DFT results

- a-HfO₂ with a surface OH coverage of 6.7 per nm², reaction O-H* + ZrCl4 → O-ZrCl3* + HCl, surface cell area 1.19 nm²: r²SCAN+rVV10 (remark: this method missed its lab check on barriers; includes a surface proton's move; one patch of a glass that a learned potential made) activation barrier (from the adsorbed state) 1.08 eV
- Al(CH₃)₂Cl(a) → Al(CH₃)Cl(a) + CH₃(a) on the molybdenum (321) surface: rev-vdW-DF2 (remark: this method puts whole depositions too far uphill) reaction energy (each species adsorbed separately) -0.55 eV
- the aqueous cleavage of the Si-F bond of SiH2(SiH3)-F (a cluster model of silicon after a halogen's etch) by water, 3 further explicit waters, in pure water, associative path: r²SCAN-D4/SMD//B3LYP-D4 (remark: this method missed its lab check; the change with temperature is unreliable) log10 of the Eyring rate per bond in s⁻¹ (80 °C, in pure water) 3.6, log10 of the Eyring rate per bond in s⁻¹ (160 °C, in pure water) 3.8
- a free-standing (010) film of 6 cation layers cut from polar orthorhombic (Pca21) Hf0.5Zr0.5O2, polar axis c, Hf and Zr in alternate planes, at +3% biaxial strain, bare: one-shot HSE06 on r²SCAN+rVV10 orbitals and geometries (remark: not checked against measurements) surface energy (mean of both faces, relative to the equally strained crystal) 1.70 J/m², energy relative to the bulk monoclinic (P21/c) phase without strain 629.3 meV per cation, energy of the equally strained crystal that it was cut from relative to the bulk monoclinic (P21/c) phase without strain 132.5 meV per cation
- gaseous ScOBr, name: bromooxoscandium: binary-encounter-Bethe (BEB) theory on Hartree-Fock orbitals with an ωB97M-V threshold (remark: not checked against measurements; Hartree-Fock's electronic state may differ from DFT's) peak total electron-impact ionization cross section 9.35 Å², electron energy at the peak of the ionization cross section 69 eV
- tungsten in Im-3m, lithium diffusion by exchange with a vacancy, substitutional on the W site, paired with V_W: optB86b-vdW on r²SCAN geometries (remark: not checked against measurements) migration barrier (in all three dimensions) 1.71 eV, top of the highest hop in which the guest moves (above the lowest guest-vacancy pair) 0.51 eV, solute-vacancy binding energy (positive if they attract) -0.05 eV
- α-cristobalite SiO₂(101) surface with 4.9 single silanol groups per nm², O atom (bonded to C and Hf; accepting an H bond from O; one of 4 alike) of intact adsorbed Hf(OMe)4, coverage = 0.61/nm2: HSE06 ΔSCF on r²SCAN+rVV10 geometries (remark: not checked against measurements) core-level O 1s binding-energy shift (relative to O bonded to C and Hf in gaseous Hf(OMe)4) -0.27 eV
- gas-phase dissociative electron attachment e⁻ + TiPhCl3 → TiPhCl2⁻ + Cl: r²SCAN-D4//ωB97X-D3(BJ) (remark: not checked against measurements) thermochemical threshold energy at 0 K 2.79 eV